Compound & Space group & lab value & Method & Result \\
\hline
lanthanum ditelluride & C2/m & - & DD-RSH-CAM & calculated smallest direct gap 1.319 eV \\
indium phosphide & - & band gap 1.3 eV (300 K) & LDA+SOC & calculated smallest direct gap 0.554 eV \\
LiBSnO4 & I-4 & - & PBEsol & electron effective mass 0.54 m_e \\
Sn2TiS3Se3 & P3m1 & - & rVV10 & shear modulus (Hill average) 18.71 GPa; Young's modulus (Hill average) 47.92 GPa; elastic constant C11 108.1 GPa; elastic constant C12 31.90 GPa; elastic constant C13 16.08 GPa \\